First-principles data

[RPBE//rev-vdW-DF2] surface reaction PF₂_ads → PF_ads + F_ads on NiSi(010) terminated by both Ni and Si atoms (axis convention b < a < c) (remark: not checked against measurements): energy change of the surface reaction, each species adsorbed on its own = -1.28 eV
[PBEsol ΔSCF on r2SCAN+rVV10 geometries] bare α-Al2O3(0001), surface Al atom (bonded to 5 O; 1.6 Å below the adsorbate-free surface's top heavy atom; one of 2 alike) beside intact adsorbed MoOCl4, coverage 0.73 per nm² (remark: its lab check passed, but had no case like this; partly dissociated, with a bond stretched by over 18%; a bond of the surface opens): XPS chemical shift of Al 2p3/2 from the substrate component = 0.01 eV
[LC-ωPBE-D3(BJ)/SMD//B3LYP-D4] the aqueous reaction HCl + Y(OH)2(OYF2(H2O))(H2O) → YF2Cl(H2O) + Y(OH)3(H2O), undissociated molecules at 1 mol/L in pure water, no explicit solvent (remark: checked against only a few measurements): free-energy change ΔG from reactants to products at 25 °C = -31.6 kJ mol⁻¹
[ωB97M-V//r2SCAN+rVV10] trisilylamine adsorbed on bare amorphous InGaZnO4, molecularly adsorbed at 0.86 per nm² (remark: not checked against measurements; one small patch, and a learned potential made the glass; at best metastable, as a reacted form is lower in r2SCAN+rVV10): ΔE_ads (negative means binding) = -1.91 eV